According to r2SCAN, mawbyite (PbFe₂(AsO₄)₂(OH)₂) has an enthalpy of formation of -1.41 eV atom⁻¹.

According to r2SCAN, Be2B2O5 (Cmc21) has an enthalpy of formation of -2.69 eV atom⁻¹.

According to HSE06, Rb₂SmScTe₄ (R3̄m) (remark: 4f levels left out) has a theoretical min. direct gap of 2.28 eV.

According to PBE, ScCrHfO₅ (Cmc2₁) has a volume of 12.9 A^3/atom.

According to r2SCAN, CaYMn2O6 (P21/m) has a largest local moment of 3.00 Bohr magnetons, a saturation magnetic polarisation J_s of 0.76 T, a magnitude of the spin polarization at the Fermi level of 100 % and an energy change from FM to the most stable non-FM ordering of 17 meV per magnetic atom.

At the PBE level, Li₅TmMg₂Ir₂ (R3̄m) shows an enthalpy of formation of -0.27 eV atom⁻¹.

At the r2SCAN level, cobalt(III) phosphate (I4̄) shows a net magnetic moment μ of 0.00 μB per atom.

According to PBE, B₂SO₆ (I4̄2d) has a density of 2.67 g/cc, a formation energy with respect to competing phases of 47 meV per atom and a cohesive energy E_c of 5.57 eV atom⁻¹.

At the HSE06 level, Ba₂BiI (R3̄m) shows a theoretical bandgap of 1.51 eV.

According to a learned potential, harmonic, on a structure that the potential relaxed and DFT didn't, lithium hexahydroxoplatinate(IV) (P3̄1m) has a wavenumber of the lowest-lying q = 0 optical phonon computed with an ML potential (negative for an unstable mode) of -370 cm^-1, a ML-potential frequency of the top Gamma-point phonon excluding the LO shift of 3783 cm^-1, a lowest cell-doubling zone-boundary phonon frequency (MLIP, imaginary modes shown as negative) of -410 cm^-1, a frequency of the most unstable phonon mode with a machine-learned interatomic potential (negative, or 0 if all modes are stable) of -423 cm^-1 and a phonon ω_max (MLIP) of 3809 cm^-1.

At the PBE level, YMgSn (P4/nmm) shows a density of 4.99 g/cc, a formation energy with respect to competing phases of 68 meV per atom, a cohesive energy E_c of 3.49 eV atom⁻¹ and a density of states at the Fermi level of 0.75 per eV per atom.

According to r2SCAN fit to orders, Mn3O4 (I41/amd) (transition: Néel) has a paramagnetic Curie temperature θ_p by total-energy mapping of magnetic orders of -501 K. Experiment gives it a Curie-Weiss temperature of -564 K (hausmannite, approximate Curie-Weiss fit at high temperature).

According to r2SCAN+rVV10, NaEuCl₃ (Cmcm) has a density of 3.85 g/cc, a formation energy with respect to competing phases of 17 meV per atom and a cohesive energy E_c of 4.04 eV atom⁻¹.

At the r2SCAN level, Rb4Au7Sn2 (R-3m) shows a density of 8.22 g/cc, a formation energy with respect to competing phases of -24 meV per atom, a cohesive energy E_c of 2.96 eV atom⁻¹ and a density of states at the Fermi level of 0.25 per eV per atom.

At the r2SCAN+rVV10 level, Ag₃LuTe₃ (R3̄c) shows an enthalpy of formation of -0.51 eV atom⁻¹.

According to G0W0 with the Bethe-Salpeter equation (from r2SCAN), quicklime (remark: estimated for the indirect exciton, with the direct one at 6.34 eV) has a theoretical E_g^opt (G0W0+BSE) of 5.89 eV. Experiment gives CaO (Fm-3m) a band gap of 6.9 eV (direct, from optical data).

According to r2SCAN0, Rb₂MgBeF₆ (Fm3̄m) has an enthalpy of formation of -3.34 eV atom⁻¹.

At the r2SCAN level, LuYNi₂ (Pmc2₁) shows a modulus of rigidity (G) of 27 GPa and a Young's modulus (Y) of 75 GPa.

At the DD-r2SCANH with spin-orbit coupling level, HgInGaTe4 (I-4) shows a minimum direct energy gap less the fundamental gap with the dielectric-dependent hybrid DD-r²SCANH of 0.00 eV.

According to PBE, ErRuSn (Pnma) has a modulus of rigidity (G) of 34 GPa and a Young's modulus (Y) of 92 GPa.

At the r2SCAN+U+rVV10 level, Rb₃Fe₂Br₂Cl₇ (C2/m) shows an energy change from FM to the most stable non-FM ordering of -78.4 meV per magnetic atom.

According to PBE against the same mixture, LaIrSi₃ (I4mm) (compare: mixture) has a formation energy from competing phases (GGA-PBE) of -69 meV per atom.

At the r2SCAN level, KHgPb (P6₃/mmc) shows a volume of 31.3 A^3/atom.

At the PBE level, Gd₃Mg₄Ag₂ (P6̄) shows a theoretical bandgap of 0.00 eV.